Computed values

Task: estimate the r2SCAN+rVV10 result for the band of the O-H stretch of hydrogen-bonded OH bonded to Hf and Si (one mode per cell) at the reacting site before the step O-HfCl3* + MeOH → O-HfCl2(OMe)* + HCl (earlier: HfCl4 binds at O-H and loses Cl as HCl) on α-cristobalite SiO2(101) surface with 4.9 single silanol groups per nm² (1.6 nm² surface cell).
Answer: mean internuclear distance r of the bonds taking part in the stretch 0.978 Å, longitudinal Cartesian force constant between the bonded atoms 42.9 eV/Å² and d(H···O) 2.15 Å